Calculated properties

At the GW (G0W0@PBE) level, zinc-blende SiGe shows a calculated minimum direct band gap of 2.533 eV.

According to PBE, Li₁₆Sb₂N₈O in R-3 has an effective mass of electrons of 0.43 m_e.